Calculated properties

tetragonal Sc$_2$ZnAl$_2$ [P4/mbm] | DFT-PBEsol (remark: without LO-TO splitting) | highest zone-center phonon frequency: 386 cm-1
Ti5Mo3C2N2 [C2] | DFT-r2SCAN | density of states within about 0.4 eV of the Fermi level: 0.598 states/eV per atom
(10$\bar{1}$0)-oriented hexagonal ScNi$_2$Sb surface [P6$_3$/mmc], 3.6 Å thick film | PBEsol+DMFT | largest lasting moment of a d shell in the paramagnet: 0.080 μB | largest instantaneous moment of a d shell: 0.966 μB | mass enhancement of the quasiparticles: 1.263
zinc-blende BeSe [F$\bar{4}$3m], Rh on the Be site, 1 out of 27 | DFT-PBEsol | net spin moment of the cell: 3 μB | largest spin moment on one atom: 1.393 μB
PdNi, slab model of the (11$\bar{2}$0) surface, thickness ≈ 8 Å, Fe substituted for the outermost Pd | GAM | theoretical band gap: 0.00 eV
tetragonal CoPtNi$_2$ [I$\bar{4}$m2], neutral N interstitial defect, supercell size: 32 atoms, reference: pure elements | DFT-PBEsol | formation energy: 0.79 eV
(11$\bar{2}$0)-oriented rhombohedral ordered In$_{0.2}$Al$_{0.8}$P$_{0.6}$Sb$_{0.4}$ surface [R3m], 6.2 Å thick film | DFT-HSE06 | surface energy: 0.70 J/m2
SiSn [P-3m1], (10-10) surface, 7.3 Å film, hydrogen-capped | DFT (LDA) | ionization energy: 4.68 eV
PtPS [P213], (110) surface, 8.2 Å film | DFT (LDA) | density of states within about 0.2 eV of the Fermi level: 0.332 states/eV per atom
(10$\bar{1}$0)-oriented trigonal WTi$_2$O$_6$ surface [P$\bar{3}$1m], 4.3 Å thick film | HSEsol | theoretical band gap: 0.00 eV
CeTeCl, slab model of the (001) surface, thickness ≈ 8 Å | HSE12s | largest spin moment on one atom: 0.992 μB
monoclinic ordered Zr$_{0.75}$Ti$_{0.25}$Se$_3$ [Cm] | rev-vdW-DF2 | volume: 23.3 Å³/atom
(100)-oriented tetragonal ordered TiTa$_{0.5}$Nb$_{0.5}$N$_2$ surface [I4/mmm], 6.5 Å thick film | MACE-MPA-0 (machine-learned potential) | surface energy: 1.11 J/m2
FeCr2Se4 [C2/m] | PBEsol+SOC | net magnetic moment: 1.32 μB/atom
hexagonal Cu$_5$Si [P$\bar{6}$2m] | DFT (LDA) (remark: doubtful: it includes the strain energy of another functional's geometry) | formation energy: -0.06 eV/atom
SrCuBi [P4/nmm] | DFT-PBEsol | elastic constant C33: 70.11 GPa | elastic constant C44: 19.72 GPa | Poisson's ratio (Hill average): 0.274
monoclinic Sn$_2$BiSbSe$_5$ [Cm] | DFT-PBEsol | theoretical gap between filled and empty levels: 0.000 eV
monoclinic CsVSe$_2$ [C2/c] | DFT-r2SCAN | largest spin moment on one atom: 1.877 μB
Ag2CuAsO4 [P1], H substituting for O (site 3 of 4), 1 in 16 | DFT-r2SCAN | net spin moment of the cell: 1 μB | largest spin moment on one atom: 0.611 μB
tetragonal BaFeCoP$_2$ [I$\bar{4}$m2] | DFT-r2SCAN | lowest optical phonon at the zone centre (negative if imaginary): 99.08 cm⁻¹
(010)-oriented monoclinic ordered Rb$_{0.2}$K$_{0.8}$F surface [C2/m], 7.6 Å thick film | DFT (LDA) | electron affinity: 1.17 eV
Y3ScIr4 [P4/mmm], neutral Sc vacancy, 32-atom cell | BEEF-vdW (remark: doubtful) | density of states within about 0.4 eV of the Fermi level: 0.397 states/eV per atom
Ga2SSeTe [Cc, monoclinic], (010) surface plane, 6.9-Å-thick slab | sX-LDA | theoretical band gap: 1.53 eV
rutile SnO$_2$ [P4$_2$/mnm], Zn on the Sn site, 1 out of 8 | mBEEF | net spin moment of the cell: 1.969 μB | largest spin moment on one atom: 0.254 μB